First-principles data

HSE06 hybrid DFT run on bixbyite In2O3 [Ia-3], Mg on In's site next to N on O's site, in its lowest form at each charge (remark: the supercell may bias an open shell's anisotropy; not checked against measurements) finished: (dE_f/dε_∥)_min over orientations, (001) biaxial strain, tension positive, q = +2, EF = E_VBM = -82 meV/%, maximum dE_f/dε over defect orientations for biaxial tensile strain in the (001) plane, q = +2, EF at the VBM = 8 meV/%, rate of change of the formation energy with uniaxial-stress tensile strain along [110], q = +2, Fermi energy at the valence band edge, lowest value over orientations = -34 meV/%, upper limit over orientations of the formation energy vs. tensile strain slope, uniaxial stress along [110], charge +2, Fermi energy at the valence band edge = 25 meV/%
rev-vdW-DF2 run on AlH(CH3)2* → AlH(CH3)* + CH3* on CH3-precovered (6.6 nm⁻²) Al/Co-terminated CoAl(110), surface cell area 0.91 nm² (remark: this method missed its lab check on clean surfaces' barriers; the saddle has no imaginary mode on a rigid slab; the layer rearranges into a higher form than its reference, and a lower one may exist) finished: TS energy vs. gas-phase reactant = -0.59 eV
r2SCAN+rVV10//rev-vdW-DF2 run on CH3CHCH2 adsorbed on the Al(CH3)-precovered (5.9 nm⁻²), Al/Rh-terminated RhAl(110) surface, surface cell area 1.01 nm² (remark: the same calculation in rev-vdW-DF2 missed its lab check on clean surfaces) finished: adsorption energy ΔE_ads (exothermic negative) = -0.22 eV
RPBE//rev-vdW-DF2 run on the reaction AlH(CH3)2* → AlH(CH3)* + CH3* on Al-terminated θ-CuAl2(001) precovered with 3.8 (Cp) per nm², 1.83 nm² cell (remark: this method puts whole depositions too far uphill; the surface itself rearranges; an adsorbed state may be short-lived; the search may have missed a lower arrangement of the layer) finished: ΔEr (each adsorbed species calculated separately) = 1.49 eV
r2SCAN meta-GGA run on A-type La2O3, zirconium–hafnium defect pair (ZrLa–HfLa), ground-state configuration in each charge state (remark: not checked against measurements) finished: relaxation volume in charge state +2 with the Fermi level at the valence band maximum = -9.0 Å^3, relaxation volume in charge state +2 with the Fermi level at the conduction band minimum = -8.4 Å^3, gradient of formation energy against tensile biaxial strain, (001) plane, charge +2, p-type limit (EF at VBM) = 322 meV/%, rate of change of the formation energy with uniaxial-stress tensile strain along [100], q = +2, Fermi energy at the valence band edge, lowest value over orientations = 9 meV/%, upper limit over orientations of the formation energy vs. tensile strain slope, uniaxial stress along [100], charge +2, Fermi energy at the valence band edge = 88 meV/%
r2SCAN + Boltzmann transport run on In4NiCa [Cmcm] (remark: this method missed its lab check) finished: phonon-limited electrical resistivity along a at 295 K = 9.53 μΩ cm, ρph along the b axis at 295 K = 20.9 μΩ cm, electron-phonon resistivity at 295 K along [001] = 15.3 μΩ cm, directionally averaged electron-phonon resistivity at 295 K = 13.7 μΩ cm
HSE06 on r2SCAN+rVV10 geometries run on 2H-WS2 (P63/mmc) with Te on 2.08% of the S sites (7.7×10²⁰ cm⁻³), bulk layered crystal, periodic array of neutral dopants, at the undoped r2SCAN+rVV10 lattice, no spin-orbit coupling (remark: not checked against measurements) finished: number of free charge carriers in the host bands per impurity atom = 0.00, calculated band gap of the pristine host = 1.576 eV, calculated HOMO–LUMO gap of the doped supercell over the sampled k-points = 1.495 eV
r2SCAN meta-GGA run on amorphous indium gallium zinc oxide with an atomic ratio of In:Ga:Zn = 1:4:1, O atom (bonded to 1 In, 2 Ga and 1 Zn at 1.94 to 2.12 Å), quenched structure 8, no defects (remark: such values missed their lab check; a learned potential made the glass; the sign means little, as η is near 1) finished: nuclear quadrupole coupling constant C_Q of ¹⁷O = 3.83 MHz, asymmetry parameter of the nuclear quadrupole interaction = 0.96
r2SCAN on r2SCAN+rVV10 geometries run on adsorbate-free Cu (111) facet, Si atom (in BrH2Si; bonded to 2 H and Br, and to 3 Cu of the surface) of reacted SiH2Br2 (split into BrH2Si (on Cu) and Br (on Cu)), surface concentration Γ = 1.14 nm⁻² (remark: other products may be lower) finished: ground-state partial charge on Si from Bader analysis = 1.71 e, Si Bader charge (core-hole state, incl. hole charge) = 0.73 e, number of electrons gained by the adsorbate on core-hole formation from Bader analysis, which overestimates the charge transfer = 1.05
r2SCAN meta-GGA run on NbAs [I41md], free-standing 0.68 nm thick (112) film, asymmetric slab of 6 atomic layers, ordered H adlayer of 3.2 atoms/nm² on the Nb-terminated top surface, T = 300 K, transport along [1-10], projected onto atomic spheres (remark: magnetic here, unlike the bulk, perhaps spuriously; functionals differ widely on its moments; gapped, so only thermal carriers conduct and the value is very unsure) finished: ballistic conductance projected onto the H adsorbate, normalized to the total = 0.2 %, relative contribution of atomic layer 1 from the top (niobium) to the ballistic conductance = 44.2 %, relative contribution of atomic layer 2 from the top (arsenic) to the ballistic conductance = 3.9 %, relative contribution of atomic layer 3 from the top (niobium) to the ballistic conductance = 21.1 %, relative contribution of atomic layer 4 from the top (arsenic) to the ballistic conductance = 2.2 %, relative contribution of atomic layer 5 from the top (niobium) to the ballistic conductance = 26.1 %
PBEsol on HSE06 geometries run on HfZrO4 [Pc], Y on Zr's site next to interstitial H, polar orthorhombic phase, Hf and Zr in alternate (001) planes, charge -1, spin 1/2, about C1 symmetry, nucleus: Zr with 7 O at 2.05 to 2.25 Å, 3.53 Å from the atom with the most spin (remark: not checked against measurements; this charge is never the stable one) finished: CQ(⁹¹Zr) = -22.8 MHz
r2SCAN meta-GGA run on interstitial N at the Σ5 (310)[001] symmetric tilt grain boundary in bcc Mo, one N atom per 0.31 nm² of boundary, pulled along its normal at 0 K with the lateral lattice held, 52-site bicrystal 5.2 Å across at its narrowest with boundaries 13 Å apart finished: mean lateral stress at the peak normal stress (tension positive) = 13.3 GPa, shear stress on the boundary plane at the highest normal stress = 0.0 GPa
r2SCAN meta-GGA run on indium on the hafnium site near the interface of a-HfO2 on a-InGa3Zn2O8, 0.6 Å from interface 2 in a-HfO2, coordinated by 6 O (remark: one site in one model; a metastable level in HSE06; the same calculation in HSE06 missed its lab check) finished: 0/-1 trap level above the valence band edge of amorphous InGa3Zn2O8 = 0.27 eV
transition-state theory on r2SCAN+rVV10 run on otherwise Cl-terminated Ge(001)-(2×1), reaction SiHCl3(g) → SiCl3* + H* (dissociative adsorption) at the two atoms of one dimer (bare Ge and bare Ge), 2.56 nm² surface cell (remark: this method missed its lab check on barriers) finished: log10 r (r in s⁻¹ per free site), from the gas phase at 1 Torr and 300 °C = -2.1, log10 r (r in s⁻¹ per free site), from the gas phase at 1 Torr and 400 °C = -1.6, log10 r (r in s⁻¹ per free site), from the gas phase at 1 Torr and 500 °C = -1.3, log₁₀ of the first-order rate constant for reaction from the adsorbed state, in s⁻¹, at 300 °C = 3.8, log₁₀ of the first-order rate constant for reaction from the adsorbed state, in s⁻¹, at 400 °C = 5.0, log₁₀ of the first-order rate constant for reaction from the adsorbed state, in s⁻¹, at 500 °C = 6.0
rev-vdW-DF2 run on hydroxylated alpha-phase Al2O3 (1-102) carrying terminal OH at 4.1 nm⁻² and bridging OH at 4.1 nm⁻², ordered monolayer of the aminosilane C22H49NSi (O-H* + R-SiMe2(NMe2) → O-SiMe2R* + HNMe2, R = octadecyl), 2.05 molecules/nm², 1 per cell finished: number of gauche defects in the chains = 0 per cell, average number of bonds anchoring the adsorbate to the surface = 1 per molecule, Si–O adsorption bond length (Si of the molecule, O of the surface) = 1.66 Å
rev-vdW-DF2//r2SCAN+rVV10 run on initially bare Nb(110), after adsorbing 9.8 F per nm², reaction F(g) → F(surface), 0.92 nm² cell (remark: r2SCAN+rVV10 missed its lab check) finished: mean ΔE_rxn from zero up to this coverage = -5.94 eV
LAK on r2SCAN geometries run on amorphous In-Ga-Zn oxide (In:Ga:Zn = 1:1:4), O atom (bonded to 2 In and 2 Zn; 3.79 Å from the defect) at interstitial H (charge -1; as a hydroxyl; nearest metals Ga at 2.5 Å, Zn at 2.6 Å, Zn at 2.6 Å, Zn at 2.9 Å and Ga at 2.9 Å) (remark: such values missed their lab check; a learned potential made the glass; it may ionize in a larger cell; metals trap two of the electrons, and in HSE06 such forms are almost never as stable as charge +1) finished: nuclear quadrupole coupling constant C_Q of ¹⁷O = -2.12 MHz
r2SCAN meta-GGA run on antiferrodistortive TiSrO3, rhenium replacing titanium (ReTi), N↑ − N↓ equivalent to 0 μB at q = +3 and 1 μB at q = +2 (remark: depends on the cell's size; may include a distortion of the host itself; such values missed their lab check) finished: Franck–Condon shift dFC in charge state +3, from the geometry of charge state +2 = 0.81 eV, Huang–Rhys factor S for relaxation in charge state +3 from the geometry of charge state +2 = 15, effective vibrational energy ħΩ of the charge +3 state along the +3/+2 configuration coordinate = 41 meV, Franck–Condon shift dFC in charge state +2, from the geometry of charge state +3 = 0.72 eV, Huang–Rhys factor S for relaxation in charge state +2 from the geometry of charge state +3 = 13, effective vibrational energy ħΩ of the charge +2 state along the +3/+2 configuration coordinate = 41 meV
G0W0@ωB97X-D3(BJ)//ωB97X-D3(BJ) run on gaseous GaF2Br, name: bromodifluorogallium (remark: not checked against measurements) finished: binding energy of occupied level 2 counted down from the HOMO, degenerate levels counted once = 13.6 eV, binding energy of occupied level 3 counted down from the HOMO, degenerate levels counted once = 14.8 eV, binding energy of occupied level 4 counted down from the HOMO, degenerate levels counted once = 15.4 eV, binding energy of occupied level 5 counted down from the HOMO, degenerate levels counted once = 15.5 eV, binding energy of occupied level 6 counted down from the HOMO, degenerate levels counted once = 15.9 eV, binding energy of occupied level 7 counted down from the HOMO, degenerate levels counted once = 17.6 eV
r2SCAN+rVV10//rev-vdW-DF2 run on dissociation of adsorbed CH3CH2OH into adsorbed CH2CH2OH and H on CH2CHCH2-precovered Rh(111) (3.0 CH2CHCH2 per nm²), surface cell area 1.01 nm² (remark: the same calculation in rev-vdW-DF2 missed its lab check on clean surfaces' barriers; any barrier to entering the layer is left out; the slab's lower magnetic state isn't used) finished: TS energy vs. gas-phase reactant = 0.04 eV
r2SCAN+rVV10//rev-vdW-DF2 run on splitting of surface-bound N2H4 into surface-bound NH2NH and H on the iridium (111) surface already carrying 1.2 ethylcyclopentadienyl ligands per square nanometer, surface cell area 1.61 nm² (remark: the same calculation in rev-vdW-DF2 missed its lab check on clean surfaces' barriers; any barrier to entering the layer is left out) finished: TS energy vs. gas-phase reactant = -0.88 eV
r2SCAN on r2SCAN+rVV10 geometries run on OH-terminated m-HfO2(-111) (terminal OH: 2.3 nm⁻², bridging OH: 2.3 nm⁻²), surface Hf atom (bonded to H and 6 O; 1.6 Å below the adsorbate-free surface's top heavy atom; one of 2 alike) beside the adsorbed product of the step O-H* + SiH3(NSi2H6) → O-SiH3* + disilazane, surface concentration Γ = 0.76 nm⁻² (remark: the product may have lower forms) finished: ground-state partial charge on Hf from Bader analysis = 2.60 e, Hf Bader charge (core-hole state, incl. hole charge) = 2.72 e, max–min spread in initial-state Hf 4f7/2 chemical shifts among like atoms = 0.13 eV
r2SCAN meta-GGA run on amorphous In-Ga-Zn oxide (In:Ga:Zn = 3:2:1), Ga atom (bonded to 4 O; 3.49 Å from the defect) at an O vacancy (charge 0; the missing O was bonded to 1 In, 2 Ga and 1 Zn; nearest metals Ga at 1.8 Å, In at 1.8 Å, Zn at 2.5 Å, Ga at 2.5 Å and Ga at 3.5 Å) (remark: such values missed their lab check; a learned potential made the glass) finished: gallium-71 quadrupolar coupling C_Q = 2.2 MHz, asymmetry parameter of the nuclear quadrupole interaction = 0.61
PBEsol on r2SCAN geometries run on NbAl3 [I4/mmm], Pt migration by the vacancy mechanism, on Al's site, paired with a vacancy of Al (remark: not checked against measurements) finished: solute–vacancy binding enthalpy at 0 K (positive when the pair is bound) = -0.21 eV
r2SCAN+rVV10//rev-vdW-DF2 run on the reaction AlH3Cl* → AlH2Cl* + H* on Al/Cu-terminated η2-CuAl(001) (axes b < c < a) (remark: the same calculation in rev-vdW-DF2 missed its lab check) finished: intrinsic activation energy of the surface step, from the adsorbed reactant = 0.62 eV
rev-vdW-DF2 run on 4H-polytype SiC(0001) with every topmost Si atom bearing one OH, ordered monolayer of the aminosilane C10H16F9NSi (O-H* + R-SiMe2(NMe2) → O-SiMe2R* + HNMe2, R = 1H,1H,2H,2H-perfluorohexyl), 2.44 molecules/nm², 1 per cell (remark: not checked against measurements; on the hexagonally stacked one of this polytype's two terraces) finished: energy of reaction per attached molecule starting from the unfunctionalised substrate and the gas (negative if downhill) = -0.53 eV, monolayer formation energy per unit area from the uncoated surface and the gas (negative if favourable) = -1.3 eV/nm²
HSE06 ΔSCF run on nitrogen-containing SiO2 on the (001) surface of silicon, Si atom (bonded to 1 Cl at 2.06 Å and 3 Si at 2.34 to 2.39 Å; bonded to the added Cl; 1.4 Å into the Si from the interface) at a Si dangling bond (backed by three Si) with added Cl (charge 0; 0.4 Å into the Si from the interface) in a stack (remark: atoms' shifts narrowly missed their lab check; one small model of the interface; the frozen core made Si's shifts 12% too large in test molecules) finished: ΔEB(Si 2p) relative to the same atom in the defect-free system = 0.75 eV
ωB97M-V/SMD//B3LYP-D4 run on second transition state in the aqueous cleavage of the Ge-O bond of Ge(OH)3-OSiH3 (a cluster model of SiGe's oxide) by F⁻, 6 further explicit waters, etchant at 1 mol/L, associative path; at this point: Ge-O breaks finished: Ge-O Wiberg bond order (bond to the leaving group) = 0.10, IAO charge on the central Ge atom = 1.80 e, IAO partial charge of the leaving oxygen atom = -1.04 e
binary-encounter-Bethe (BEB) theory on G0W0 levels//ωB97X-D3(BJ) run on gaseous RuCl2Br, name: bromodichlororuthenium (remark: not checked against measurements) finished: Maxwellian electron-impact ionization rate coefficient at Te = 2 eV = 4.1e-16 m³/s, Maxwellian electron-impact ionization rate coefficient at Te = 3 eV = 3.6e-15 m³/s, Maxwellian electron-impact ionization rate coefficient at Te = 5 eV = 2.4e-14 m³/s, Maxwellian electron-impact ionization rate coefficient at Te = 10 eV = 1.2e-13 m³/s
HSE06 hybrid DFT run on periclase (MgO), vacancy–scandium defect pair (VO–ScMg), ground-state configuration in each charge state (remark: the pair may not be bound; the supercell may bias an open shell's anisotropy; not checked against measurements) finished: (dE_f/dε_∥)_min over orientations, (001) biaxial strain, tension positive, q = +2, EF = E_VBM = -125 meV/%, maximum dE_f/dε over defect orientations for biaxial tensile strain in the (001) plane, q = +2, EF at the VBM = -116 meV/%, rate of change of the formation energy with uniaxial-stress tensile strain along [110], q = +2, Fermi energy at the valence band edge, lowest value over orientations = -60 meV/%, upper limit over orientations of the formation energy vs. tensile strain slope, uniaxial stress along [110], charge +2, Fermi energy at the valence band edge = -56 meV/%
r2SCAN+rVV10 run on SiH2(NEt2)2 adsorbed on W(110), with half a layer of O in threefold hollows (2×1), undissociated, 0.59 molecules/nm² (remark: at best metastable, as a reacted form is lower in r2SCAN+rVV10) finished: net Bader charge of the adsorbate = -0.11 e, work function change upon adsorption = -0.84 eV
optB88-vdW//rev-vdW-DF2 run on reaction cyclo[C(CH3)N(CH3)SiN(CH3)]* → SiN(C(CH3)(NCH3))(CH3)* on Co(0001) (remark: not checked against measurements) finished: ΔEr (each adsorbed species calculated separately) = -0.06 eV